crystal, space group, case, experiment, theory, remark, theoretical electronic band gap [eV]
thorium disulphide (ThS2), Fm-3m, -, -, HSE06 hybrid DFT, -, 3.33
Y3MnAl3Si2, P-62m, -, -, DFT (PBEsol), not the ground state, 0.00
Ag3 Co4 Ni1, Cmmm, -, -, N12, -, 0.00
Co6 Ge3 Mn1 V2, Immm, -, -, r²SCAN+rVV10, -, 0.00
V8Co, I4/mmm, "(110) surface, 12.3 Å film", -, GAM, -, 0.00
C3 Ta2 Zr1, C2/c, "(010) surface plane, d_slab = 14.3 Å", -, HSE06 hybrid DFT, -, 0.00
Hf2ZrNbN4, I-4m2, "(100) surface, 6.7 Å film", -, HSE06 hybrid DFT, -, 0.00
Ir2 Ti2 Y1, I4/mmm, "(100) surface plane, d_slab = 4.2 Å", -, r²SCAN+SOC, -, 0.00
As2 Se1 Te2, R-3m, "two-dimensional crystal, 1-layer slab", "bulk As2 Se1 Te2 (amorphous): optical gap 0.83 eV (298 K, photon energy where absorption coefficient is about 8 cm-1, optical transmission)", HSE06+D3, -, 1.19
Br1 Mg1 Sb1 Se2, -, "(110)-oriented film, ~11 Å thick, indexed on the ordered crystal's axes", -, mBEEF, -, 1.87
Mo1 N2 Ta1, P2, -, -, HSE06 hybrid DFT, -, 0.00
Y2Al, Pnma, -, -, DFT (PBEsol), -, 0.00
Ag1 C1 Ni3, Pm-3m, -, -, DFT (PBEsol), -, 0.00
Au2 Mg3 Zn4, C2/m, "(010) surface plane, d_slab = 6.4 Å", -, r2SCAN meta-GGA, -, 0.00
Hf3Rh2NiGa3, P-62m, "(10-10) surface, 18.4 Å film", -, HSE12s, -, 0.00
dinickel boride (Ni2B), Fm-3m, "(110) surface plane, d_slab = 8.5 Å", "bulk Ni2B (I4/mcm): band gap 0 eV (metallic, no gap)", r²SCAN+rVV10, -, 0.00